Mg3BeGa4Mo3O16 (P63mc), spin-unpolarized; HSE06 hybrid DFT; calculated Eg^dir: 3.15 eV; crystallographic density Dx: 5.39 g/cm3
Sr2InO(OH)3 (P3m1); r2SCAN meta-GGA; calculated Eg^dir: 1.04 eV
Be2Si5N8 (P-42m); HSE06 hybrid DFT; calculated Eg^dir: 4.52 eV
Nd2Zr3O9 (P-1); HSE06 hybrid DFT (remark: 4f levels left out); calculated Eg^dir: 5.46 eV; bandgap calculated with spin–orbit coupling (SOC): 5.45 eV
pyrite-type CdSe2 (Pa-3); HSE06 hybrid DFT; calculated Eg^dir: 1.72 eV
TiS2 (Cmce); HSE06 hybrid DFT; calculated Eg^dir: 1.04 eV
HgTe6 (C2/c); HSE06 hybrid DFT; calculated Eg^dir: 0.65 eV
chalcopyrite BeGeAs2; HSE06 hybrid DFT; calculated Eg^dir: 1.69 eV; crystallographic density Dx: 4.88 g/cm3
In3O3N (R3m); HSE06 hybrid DFT; calculated Eg^dir: 1.10 eV; bandgap calculated with spin–orbit coupling (SOC): 1.08 eV
InAs (Pbam); r2SCAN+rVV10; calculated Eg^dir: 0.19 eV [experiment: InAs (zincblende, F-43m): band gap 0.35 eV (300 K)]
CaMo2O7 (P21); HSE06 hybrid DFT; calculated Eg^dir: 5.29 eV; bandgap calculated with spin–orbit coupling (SOC): 5.28 eV; crystallographic density Dx: 3.00 g/cm3; ΔE vs. competing phases: 47 meV atom⁻¹
Na2Zn4W4SiO16F6 (C2/m); HSEsol; calculated Eg^dir: 4.80 eV; bandgap calculated with spin–orbit coupling (SOC): 4.67 eV; crystallographic density Dx: 6.47 g/cm3; ΔE vs. competing phases: 38 meV atom⁻¹
Cs2HgZn2SiTe6 (C2/c); HSE06 hybrid DFT; calculated Eg^dir: 1.61 eV
Hg3HfTe2Br6 (P-3m1); HSE06 hybrid DFT; calculated Eg^dir: 3.53 eV
TlHfO(AsO4) (Pna21); HSE06 hybrid DFT; calculated Eg^dir: 5.18 eV
Cu3Sn2Si3P6 (I-43m); HSE06 hybrid DFT; calculated Eg^dir: 0.56 eV